## InGaZnO₄ in the amorphous state, In atom (bonded to 6 O; 3.48 Å from the defect) at an O vacancy (charge 0; the missing O was bonded to 2 Ga and 1 Zn; nearest metals Ga at 1.4 Å, Ga at 1.5 Å, Zn at 2.8 Å, In at 2.9 Å and In at 3.4 Å)
LAK on r²SCAN geometries results
remark: such values missed their lab check, which had only other elements; a learned potential made the glass; includes a lasting rearrangement of the glass
¹¹⁵In NQCC (C_Q): -332 MHz